Simulation summary

r2SCAN predicts that titanium niobium gold boride (Ti₂NbAu₂B₄) (C2/m, #12) (remark: with spin-orbit coupling) has an E_compound − E_competing phases of 81 meV per atom.